Crystal  Case  Method  Remark  Result
bare Co(0001)  inhibitor layer of bis(dimethylamino)dimethylsilane (bound by SiMe2(NMe2)2 → SiC6H17N2* + ½ H2), 1.47 nm² cell  r²SCAN+rVV10  this method missed its lab check on layers' densities and losses; another form might fill its gaps  θ_sat, until sites run out or further molecules gain over 0.5 eV less than the first 0.7 molecules per nm²
shorted PbTiO₃ FeCAP (P4mm phase, (001) orientation) with SrO-terminated SrRuO₃(001) on both sides  17 cation planes thick, ending in TiO2, cubic perovskite SrRuO3 strained to fit the film, abrupt single-domain model, with Zr in place of all the outermost cations at its top interface, polarized away from the top interface  PBEsol with a finer k-mesh on r²SCAN+rVV10 geometries  the same calculation in HSE06 missed its lab check; sensitive to spin; carriers spilled into the film in r2SCAN+rVV10, so barriers and fields reflect a pinned band edge, not the interface  electron barrier height for polarization directed away from the interface 0.75 eV; n-type SBH (polarization into the interface) -0.24 eV; hole Schottky barrier height with polarization pointing away from the interface 0.89 eV; hole Schottky barrier height with polarization pointing toward the interface 1.87 eV
α-cristobalite SiO₂(101) surface with a single-silanol density of 4.9 nm⁻²  reaction O-Hf(C5H5)(NMe2)2* + H2S → O-Hf(C5H5)(NMe2)(SH)* + HNMe2 (co-reactant's ligand exchange; following O-H* + HfCp(NMe2)3 → O-Hf(C5H5)(NMe2)2* + HNMe2; the grafted Hf is bonded to one O of the surface), surface cell area 1.63 nm²  r²SCAN+rVV10  -  R(H-N) in the transition-state geometry, new bond 1.27 Å; R(Hf-S) in the transition-state geometry, new bond 3.66 Å; R(S-H) in the transition-state geometry, bond broken 1.67 Å; R(Hf-N) in the transition-state geometry, bond broken 2.13 Å; lower limit of the transition-state imaginary frequency 613 1/cm
a-In–Ga–Zn–O with cation ratio In:Ga:Zn = 1:1:2  O atom (bonded to 1 In and 2 Ga; 3.38 Å from the defect) at interstitial H (charge -1; as a hydroxyl; nearest metals Ga at 2.4 Å, In at 2.7 Å, In at 2.8 Å, Zn at 3.0 Å and In at 3.0 Å)  r²SCAN  such values missed their lab check; a learned potential made the glass; it may ionize in a larger cell; metals trap two of the electrons, and in HSE06 such forms are almost never as stable as charge +1; includes a lasting rearrangement of the glass  ¹⁷O C_Q 5.25 MHz; asymmetry parameter η of the electric field gradient tensor 0.51